1. titanium niobium nitride (TiNbN₂) (space group Pmmn): r²SCAN mass per unit volume 6.95 g/cm3, cohesive energy of the solid 6.73 eV atom⁻¹, DOS(EF) 0.36 per eV per atom
2. Sc2GeTe4 (space group C2/m): r²SCAN mass per unit volume 5.31 g/cm3, energy above the convex hull of competing phases 53 meV per atom, cohesive energy of the solid 4.00 eV atom⁻¹
3. Pt11ZnGe24 (space group P2/m): r²SCAN mass per unit volume 10.27 g/cm3, energy above the convex hull of competing phases 42 meV per atom, cohesive energy of the solid 4.64 eV atom⁻¹, DOS(EF) 0.30 per eV per atom
4. Sr₃Pb₂Bi₂Te₂S₆ (space group P-3m1): r²SCAN+rVV10 mass per unit volume 5.98 g/cm3, cohesive energy of the solid 3.99 eV atom⁻¹
5. gallium aluminum nitride (Ga₃AlN₄) (space group P-4m2): r²SCAN mass per unit volume 5.45 g/cm3, energy above the convex hull of competing phases 13 meV per atom, cohesive energy of the solid 4.79 eV atom⁻¹
6. InAsS₃ (space group Cmc2₁): r²SCAN+rVV10 mass per unit volume 4.36 g/cm3, energy above the convex hull of competing phases 38 meV per atom, cohesive energy of the solid 3.41 eV atom⁻¹
7. ZnPo (zinc polonide) (space group F-43m): r²SCAN+rVV10 mass per unit volume 7.33 g/cm3, energy above the convex hull of competing phases -260 meV per atom, cohesive energy of the solid 2.34 eV atom⁻¹ [observed: density = 7.2 g/cm³ (sphalerite)]
8. La-Ni-Cu compound LaNi₄Cu (space group Cmmm): GGA-PBEsol mass per unit volume 8.71 g/cm3, DOS(EF) 0.80 per eV per atom
9. CaMgGe (space group Pnma): r²SCAN mass per unit volume 3.28 g/cm3, energy above the convex hull of competing phases -93 meV per atom, cohesive energy of the solid 3.22 eV atom⁻¹
10. ScTeBr (space group Pmmn): rev-vdW-DF2 mass per unit volume 4.64 g/cm3, energy above the convex hull of competing phases 23 meV per atom
11. MgHgZn2Se4 (space group I-4): r²SCAN+rVV10 mass per unit volume 5.62 g/cm3, energy above the convex hull of competing phases 22 meV per atom, cohesive energy of the solid 2.91 eV atom⁻¹
12. zirconium tantalum selenide (ZrTaSe₄) (space group P2/m): r²SCAN+rVV10 mass per unit volume 6.86 g/cm3, energy above the convex hull of competing phases 38 meV per atom, cohesive energy of the solid 5.37 eV atom⁻¹, DOS(EF) 0.36 per eV per atom
13. Ti3Nb2C5 (space group C2/m): r²SCAN mass per unit volume 6.10 g/cm3, energy above the convex hull of competing phases 4 meV per atom, cohesive energy of the solid 7.37 eV atom⁻¹, DOS(EF) 0.27 per eV per atom
14. bismuth gallium oxide (Bi₃Ga₅O₁₂) (space group Ia-3d): r²SCAN mass per unit volume 7.88 g/cm3, energy above the convex hull of competing phases 25 meV per atom, cohesive energy of the solid 4.54 eV atom⁻¹
15. Sr-Ag-Au compound SrAg₂Au₄ (space group I4/mmm): r²SCAN mass per unit volume 12.74 g/cm3, energy above the convex hull of competing phases 4 meV per atom, cohesive energy of the solid 3.42 eV atom⁻¹, DOS(EF) 0.33 per eV per atom
16. lithium manganese fluoride (Li₂MnF₄) (space group C2/c): r²SCAN+U mass per unit volume 3.16 g/cm3, energy above the convex hull of competing phases 35 meV per atom
17. Ti-Co compound Ti₂Co₁₁ (space group R-3m): r²SCAN mass per unit volume 8.15 g/cm3, energy above the convex hull of competing phases 88 meV per atom, cohesive energy of the solid 4.76 eV atom⁻¹, DOS(EF) 0.95 per eV per atom
18. zirconium manganese silicide (Zr₁₅MnSi₁₆) (space group C2): r²SCAN mass per unit volume 5.56 g/cm3, energy above the convex hull of competing phases 33 meV per atom, cohesive energy of the solid 6.00 eV atom⁻¹, DOS(EF) 0.25 per eV per atom
19. Ta4Tc (space group I4/m): r²SCAN mass per unit volume 15.88 g/cm3, energy above the convex hull of competing phases 17 meV per atom, cohesive energy of the solid 7.87 eV atom⁻¹, DOS(EF) 0.76 per eV per atom
20. aluminum zirconium titanium nitride (Al₇ZrTi₈N₁₆) (space group P-1): r²SCAN mass per unit volume 5.01 g/cm3, energy above the convex hull of competing phases 223 meV per atom, cohesive energy of the solid 6.11 eV atom⁻¹, DOS(EF) 0.33 per eV per atom
21. Ca2YBiO6 (space group R3): r²SCAN mass per unit volume 5.52 g/cm3, energy above the convex hull of competing phases 0 meV per atom, cohesive energy of the solid 5.41 eV atom⁻¹
22. TaNbC (space group P3m1): r²SCAN mass per unit volume 11.33 g/cm3, energy above the convex hull of competing phases 3 meV per atom, cohesive energy of the solid 7.98 eV atom⁻¹, DOS(EF) 0.23 per eV per atom
23. gadolinium ruthenium boride (GdRu₂B₂) (space group Fddd): r²SCAN mass per unit volume 8.78 g/cm3, energy above the convex hull of competing phases -52 meV per atom, cohesive energy of the solid 6.39 eV atom⁻¹, DOS(EF) 0.31 per eV per atom
24. MgIn₂GeN₄ (space group I-42m): r²SCAN mass per unit volume 5.84 g/cm3, energy above the convex hull of competing phases 40 meV per atom, cohesive energy of the solid 4.07 eV atom⁻¹
25. Gd₂OSeF₂ (space group P6₃/m): r²SCAN mass per unit volume 7.44 g/cm3, energy above the convex hull of competing phases -15 meV per atom, cohesive energy of the solid 6.19 eV atom⁻¹
26. magnesium tin carbide (Mg₃₂SnC₁₅) (space group Im-3m): HSE mass per unit volume 2.67 g/cm3, energy above the convex hull of competing phases 289 meV per atom
27. titanium aluminum carbide (Ti₄AlC₃) (space group P6₃/mmc): r²SCAN mass per unit volume 4.38 g/cm3, energy above the convex hull of competing phases -2 meV per atom, cohesive energy of the solid 6.56 eV atom⁻¹, DOS(EF) 0.23 per eV per atom
28. strontium palladium zinc phosphide (Sr₂Pd₇ZnP₃) (space group I-4m2): r²SCAN mass per unit volume 7.88 g/cm3, energy above the convex hull of competing phases 14 meV per atom, cohesive energy of the solid 4.19 eV atom⁻¹, DOS(EF) 0.39 per eV per atom
29. Na12Cd7In (space group Cm): r²SCAN+rVV10 mass per unit volume 3.43 g/cm3, energy above the convex hull of competing phases 35 meV per atom, cohesive energy of the solid 1.33 eV atom⁻¹, DOS(EF) 0.40 per eV per atom
30. Ta-Nb-W compound Ta₃NbW (space group C2/m): r²SCAN mass per unit volume 15.55 g/cm3, energy above the convex hull of competing phases 16 meV per atom, cohesive energy of the solid 7.69 eV atom⁻¹, DOS(EF) 1.07 per eV per atom
31. Ag₂B₂TeS₃ (space group C2): r²SCAN mass per unit volume 5.39 g/cm3, energy above the convex hull of competing phases 145 meV per atom, cohesive energy of the solid 3.84 eV atom⁻¹
32. Gd-Cu-Al compound GdCu₅Al₇ (space group Imm2): r²SCAN mass per unit volume 5.78 g/cm3, energy above the convex hull of competing phases -13 meV per atom, cohesive energy of the solid 4.11 eV atom⁻¹, DOS(EF) 0.23 per eV per atom